Computed values

CoTeCl [P21/m] was studied in vdW-DF2, where its volume equals 24 Å³ per atom.

Within SCAN+rVV10, TiGeO₄ [I4₁/amd] is found to have a volume of 10 Å³ per atom.

PbZn₃SSe₃ [P3m1] was studied in r2SCAN meta-GGA, where its volume equals 25 Å³ per atom.

Y₂S₂Se [Imm2] was studied in DFT (PBEsol), where its volume equals 26 Å³ per atom.

Within DFT (PBEsol), La₄OsRhFe₂Si₈ [Cm] (biaxially strained by +1.5% in the (001) plane) is found to have a volume of 18 Å³ per atom.

MgMnRhPt [F4̄3m] was studied in r²SCAN+rVV10, where its volume equals 15 Å³ per atom.

Within PET-OMat-S (machine-learned potential), PuF3 [P63/mmc] (+2.4% uniaxial strain along [11-20]) is found to have a volume of 14 Å³ per atom.

LuHBrI [P3̄m1] (P3̄m1 ordering, 10% unlike pairs) was studied in rev-vdW-DF2, where its volume equals 23 Å³ per atom.

Hf₂ZrCrN₄ [Pmmm] was studied in MS1, where its volume equals 11 Å³ per atom.

Co₆NiTa₂V₂ [P3m1] (biaxially strained by -3% in the (0001) plane) was studied in MACE-MPA-0 (machine-learned potential), where its volume equals 12 Å³ per atom.

Within r2SCAN meta-GGA, Rh7Sn3 [C2/m] is found to have a volume of 16 Å³ per atom.

Within WC, CaLiSeF [P4/nmm] is found to have a volume of 17 Å³ per atom.